Computed values

amorphous In-Ga-Zn-O (In:Ga:Zn = 2:3:1), In atom (bonded to 6 O; 2.58 Å from the defect) at an O vacancy (charge +2; the missing O was bonded to 1 In and 2 Ga; nearest metals Ga at 2.3 Å, Ga at 2.4 Å, In at 2.6 Å, Zn at 2.8 Å and Ga at 3.1 Å) by LAK on r2SCAN geometries (remark: such values missed their lab check, which had only other elements; a learned potential made the glass; includes a lasting rearrangement of the glass) -> ¹¹⁵In C_Q -284 MHz
aqueous [Fe(C7H6N2)(H2O)5]³⁺, octahedral, sextet, ligand bound by 1 ring N, protonated at ring N; ligand, in any protonation state: benzimidazole by B3LYP-D4/C-PCM with no outer waters -> length of the O–H bond to the most positive H atom 0.973 Å, zero-point energy 642.7 kJ/mol, coordination number of Fe 6
diamond cubic Si (space group Fd-3m), Cd on Si's site, net spin 2 μB at charge 0 and 1 μB at charge -1 by r2SCAN + one-dimensional multiphonon theory with HSE06 coupling (remark: the spin is unsure; the carrier changes its orbital on the way; from an extrapolated curve; other routes probably dominate; such values missed their lab check badly, and real capture can be far faster) -> hole-capture cross section of the -1 charge state at 300 K, direct multiphonon process 2.2e-18 cm²
reactant complex of the gas-phase protolysis CuI + (CH3)2NNH2 → Cu(CH3N(CH3)NH) + HI, singlet by ωB97M-V//ωB97X-D3(BJ) (remark: not checked against measurements) -> H − H(separated reactants) at 298 K -148.8 kJ/mol
SiMe3F adsorbed on bare monoclinic ZrO2(-111), coverage 0.75 per nm², intact by ωB97M-V//r2SCAN+rVV10 (remark: not checked against measurements; at best metastable, as a reacted form is lower in r2SCAN+rVV10) -> adsorption energy E_ads (negative = exothermic) -1.12 eV
substitutional germanium on an nickel site in a-Ni₆₀Nb₄₀, mean over sites by PBEsol on r2SCAN geometries (remark: not checked against measurements; a learned potential made the glass; only 2 sites gave a value) -> E_sub (vs. bulk Ge and bulk Ni) -0.38 eV
H_i near the SiO₂/Si(001) interface in model 2, 1.4 Å into the Si from interface 1, bonded to 2 Si at charge +1, bonded to 1 Si at charge -1 by r²SCAN (remark: one site in one model; includes a wider rearrangement of the stack; the same calculation in HSE06 missed its lab check) -> +1/0 trap level above the silicon valence band edge 0.29 eV, 0/-1 trap level above the silicon valence band edge 0.68 eV
RuCp2 adsorbed on bare 4H-SiC(11-20), coverage 0.93 per nm², intact by RPBE-D3//r2SCAN+rVV10 (remark: the same calculation in r2SCAN+rVV10 missed its lab check; partly dissociated, with a bond stretched by over 18%) -> adsorption energy E_ads (negative = exothermic) -2.86 eV
decomposition of SiH₂C(CH₃)(NCH₃)₂* into SiHC(CH₃)(NCH₃)₂* and H* over Ni/Si-terminated NiSi(010) (lattice constants ordered b < a < c) by r2SCAN+rVV10//rev-vdW-DF2 (remark: not checked against measurements) -> reaction energy relative to isolated adsorbed species, without coadsorbate interactions -0.10 eV
cubic Y₂O₃ (space group #206), Ca_Y center, on the Y site with 6 O neighbours at a mean 2.28 Å, net spin 2 μB at charge +1 and 1 μB at charge 0 by HISS (remark: the same atoms are lower as another defect; such values missed their lab check) -> effective vibrational energy ħΩ of the charge +1 state along the +1/0 configuration coordinate 32 meV, energy released on relaxing charge state 0 from the equilibrium geometry of charge state +1 to its own 1.46 eV, Huang–Rhys factor S for relaxation in charge state 0 from the geometry of charge state +1 36, effective vibrational energy ħΩ of the charge 0 state along the +1/0 configuration coordinate 36 meV, spectral width of the emission at T = 0 K (e⁻ capture, initial q = +1) 0.58 eV
monoclinic HfO₂, Ti_Hf–Y_Hf complex, in its lowest form at each charge by r²SCAN (remark: the pair may not be bound; the supercell may bias an open shell's anisotropy; not checked against measurements) -> ∂E^f/∂ε_biax, (001) plane, tensile ε > 0, q = -3, EF = VBM -251 meV/%, dE^f/dε under [100] uniaxial tension, charge state -3, EF = EV -195 meV/%
reaction H₂O* + Cl* → HCl* + OH* on Mo(321) precovered with 7.2 Cl per nm², 1.11 nm² cell by rev-vdW-DF2 -> O–H distance in the transition state, breaking bond 1.33 Å, H-Cl bond length in the transition state (forming bond) 1.45 Å, imaginary frequency of the transition state (magnitude, rigid slab) 210 cm^-1, net Bader charge of the adsorbate at the transition state -0.59 e, ZPVE correction to the forward barrier height -0.11 eV
gaseous MoO2Cl2(OH2), name: aquadichlorodioxomolybdenum by G0W0@ωB97X-D3(BJ)//ωB97X-D3(BJ) (remark: not checked against measurements) -> binding energy of occupied level 13 counted down from the HOMO, degenerate levels counted once 20.6 eV, binding energy of occupied level 14 counted down from the HOMO, degenerate levels counted once 25.1 eV, binding energy of occupied level 15 counted down from the HOMO, degenerate levels counted once 28.7 eV, binding energy of occupied level 16 counted down from the HOMO, degenerate levels counted once 34.1 eV
amorphous In-Ga-Zn-O (In:Ga:Zn = 3:2:1), O atom (bonded to 1 In and 2 Ga at 1.83 to 2.13 Å), defect-free, quenched sample 3 by HSE06 on r2SCAN geometries (remark: such values missed their lab check; a learned potential made the glass) -> C_Q (e²qQ/h) of ¹⁷O 6.39 MHz
h-BN (space group P63/mmc), Al on B's site next to B on N's site, at the measured lattice, charge -1, spin 1/2, about Cs symmetry, nucleus: N with 3 B at 1.46 to 1.59 Å and 1 Al at 2.05 Å, 2.86 Å from the atom with the most spin by r2SCAN on HSE06 geometries (remark: in a test radical the isotropic part was over 25% off the all-electron value) -> isotropic part of the nitrogen-14 hyperfine tensor 2.15 MHz, ¹⁴N dipolar HFCC A_dip (A∥ = A_iso + 2A_dip) 0.37 MHz
conversion of adsorbed NH₃ to adsorbed NH₂ plus adsorbed hydrogen on Rh(211) covered beforehand by 1.7 hfac per nm², 1.78 nm² cell, hfac: hexafluoroacetylacetonate by harmonic transition-state theory on rev-vdW-DF2 (remark: this method missed its lab check on clean surfaces' barriers; the layer has a lower arrangement that the search missed; the search may have missed a lower arrangement of the layer; any barrier to entering the layer is left out) -> log10 of the reactive sticking coefficient at 300 °C, neglecting site blocking by the layer 0.0
single W adatom on the Cu(111) surface whose outermost layer is one-quarter Ni by r2SCAN+rVV10 (remark: the added element's arrangement is assumed) -> energy change on exchange with a surface atom -2.020 eV
non-crystalline In₂O₃, O atom (of those within 4 Å) whose 1s level changes most at an O vacancy (charge +2) by r2SCAN with a full core hole (remark: such values missed their lab check; a learned potential made the glass; some sites aren't minima in HSE06; some sites include a lasting rearrangement of the glass) -> site-averaged O K-edge XANES centroid (29 sites, range 528–548 eV, broadening 1 eV, aligned to the experimental ZnO peak) 538.16 eV, O K-edge absorption centroid (528–548 eV, 1 eV broadening, calibrated to the measured ZnO peak, minimum over 29 sites) 537.78 eV, normalized first moment of the O K-edge XAS over 528–548 eV (1 eV broadening, energy axis aligned to the experimental ZnO peak, highest of 29 sites) 538.72 eV, 1σ spread of the O K-edge absorption centroid over 29 sites 0.23 eV, spectral center of mass of the oxygen K-edge XAS within 528–548 eV, after 1 eV broadening and alignment to the measured ZnO peak, mean over the 17 oxygen sites 3-fold coordinated by indium 538.23 eV, spectral center of mass of the oxygen K-edge XAS within 528–548 eV, after 1 eV broadening and alignment to the measured ZnO peak, mean over the 11 oxygen sites 4-fold coordinated by indium 538.07 eV
diffusion of the interstitial O along the coincidence interface of Al3Sc(111) with N-terminated WC-type TaN(0001), matched at 1:4 surface cells, rotated by 0°, TaN strained by -1.6% and -1.6% by GGA-PBEsol (remark: the same calculation in r2SCAN missed its lab check; an idealized interface) -> segregation energy relative to the same defect in bulk Al₃Sc (negative = favourable) -1.04 eV
dimerized Ge(100)-(2×1) slab with one Ge–OH and one Ge–H bond per dimer (all Ge–OH on the same side of the row), band of the N-C stretch of CH3 bonded to N (mixed with the C-C stretch of CH3 bonded to C; the lower in wavenumber of 2 such; one mode per cell) at the reacting site after the step O-H* + Hf(NEtMe)4 → O-Hf(NEtMe)3* + HNEtMe, 1.3 nm² cell by rev-vdW-DF2 (remark: not checked against measurements; the product may have lower forms) -> IIR per cell (E ⊥ surface) 2.4 km/mol
TaB₂ (space group #191), bound Cl–vacancy pair, with the vacancy on the Ta site,, Cl next to 10 B and 2 Ta, including the vacancy's formation, Cl taken from HCl with release of H2, removed Ta referred to the pure element by PBEsol on rescaled r2SCAN geometries (remark: not checked against measurements; the real crystal is probably full of vacancies, unlike this ideal one) -> heat of solution without zero-point correction 7.65 eV, energy of dissolution (r2SCAN ZPVE included) 7.65 eV
TaC(001)/Pca2_1-Hf₀.₅Zr₀.₅O₂(001)/TaC(001) capacitor under short-circuit boundary conditions, 8 cation planes thick, ordered alloy, rock-salt TaC strained to fit the film, abrupt single-domain model, polarization counted from cubic fluorite, planes counted from the interface that the polarization points away from by r2SCAN+rVV10 (remark: not checked against measurements; the electrode is strained by up to 5.3%) -> Bader charge averaged over the cations in cation plane 7 2.66 e, Bader charge averaged over the cations in cation plane 8 2.46 e
bare Au(111) following oxygen adsorption, 13.7 × 10¹⁴ cm⁻² O added, removal of one surface atom as AuO(g), 0.87 nm² cell by r2SCAN+rVV10 (remark: not checked against measurements; a rebuilt layer, which a real surface needn't reach; an upper bound) -> E_rem, lowest value among the sites found, any ligands sourced from the surface 5.24 eV
GaN, As_N–Sc_Ga complex, charge +2, spin 1, about Cs symmetry, nucleus: Ga with 3 N at 1.89 to 1.91 Å and 1 As at 2.41 Å, 2.41 Å from the atom with the most spin, mean of 2 alike by PBEsol on HSE06 geometries -> CQ(⁶⁹Ga) 43.9 MHz, local spin population from Voronoi analysis 0.058 electrons